{"formula": "monoclinic C₅Fe₁₁Mn₄Mo₂", "sg": "C2/m, No. 12", "xc": "DFT-PBE", "formation energy [eV/atom]": 0.03}
{"formula": "monoclinic AsSb₃SeTe₅", "sg": "Cm, No. 8", "xc": "PBE+D3(BJ)", "formation energy [eV/atom]": -0.07}
{"formula": "rhombohedral CoFe₂Pd", "sg": "R3̄m, No. 166", "xc": "DFT-PBEsol", "formation energy [eV/atom]": 0.10}
{"formula": "tetragonal AlMo₆Pt", "sg": "P4̄m2, No. 115", "xc": "DFT-PBEsol", "formation energy [eV/atom]": -0.18}
{"formula": "AgSn2As2", "sg": "R-3m", "xc": "DFT-PBEsol", "formation energy [eV/atom]": 0.02}
{"formula": "orthorhombic Al₂GaP₃", "sg": "Cmc2₁, No. 36", "case": "Cmc21-ordered, unlike-pair fraction 33%", "xc": "MACE-MPA-0 (machine-learned potential)", "formation energy [eV/atom]": -0.56}
{"formula": "trigonal N₆Nb₄TaZr", "sg": "P3m1, No. 156", "xc": "DFT-PBE", "remark": "doubtful: it includes the strain energy of another functional's geometry", "formation energy [eV/atom]": -1.40}
{"formula": "cubic BaBiO₃", "sg": "Fm3̄m, No. 225", "xc": "DFT-r2SCAN", "remark": "doubtful: it includes the strain energy of another functional's geometry", "formation energy [eV/atom]": -2.01}
{"formula": "In2HfWO7", "sg": "Cm", "xc": "DFT-PBEsol", "formation energy [eV/atom]": -2.09}
{"formula": "In3GaSe4", "sg": "I422", "xc": "DFT-r2SCAN", "remark": "doubtful: it includes the strain energy of another functional's geometry", "formation energy [eV/atom]": -0.49}
{"formula": "orthorhombic ordered GaP₀.₂₅Sb₀.₇₅", "sg": "Pmm2, No. 25", "xc": "SCAN", "remark": "doubtful: it includes the strain energy of another functional's geometry", "formation energy [eV/atom]": -0.19}
{"formula": "orthorhombic IrSi₂Ti", "sg": "Pmc2₁, No. 26", "xc": "TPSS", "formation energy [eV/atom]": -0.57}
{"formula": "BaSrHfPbO6", "sg": "Pmm2", "xc": "DFT-PBE", "formation energy [eV/atom]": -2.46}
{"formula": "trigonal Ag₃Br₂I", "sg": "P3̄m1, No. 164", "xc": "PBE+D4", "formation energy [eV/atom]": -0.44}
{"formula": "LiSrNb2O6", "sg": "Cmmm", "xc": "LAK", "remark": "doubtful: it includes the strain energy of another functional's geometry", "formation energy [eV/atom]": -2.98}
{"formula": "rhombohedral BaO₆Ti₃", "sg": "R32, No. 155", "xc": "RPBE", "remark": "doubtful: it includes the strain energy of another functional's geometry", "formation energy [eV/atom]": -2.54}